Li2CaAg2As2 (space group R-3m)
functional: LDA
computed band gap: 0.00 eV

Hf2RuAu6 (space group #12)
functional: r2SCAN
computed band gap: 0.00 eV

Sn2NiF6 (space group P-3), (10-10) surface, 20.3 Å film
functional: PBEsol
computed band gap: 0.99 eV

Ba6CaMg(100) surface (space group #139), 6.4 Å film
functional: r2SCAN
computed band gap: 0.00 eV

SrGaBi(100) surface (space group #62), 12.5 Å film
functional: r2SCAN
computed band gap: 0.00 eV

BaMg2Zn2Ge2 (space group R-3m), (11-20) surface, 8.9 Å film
functional: HSE06
computed band gap: 0.00 eV

Ag3Hg2In3Te4Se4 (space group #3)
functional: HSE06
computed band gap: 0.63 eV

LaRhGa4SiGe (space group #99)
functional: PBEsol+DMFT
computed band gap: 0.00 eV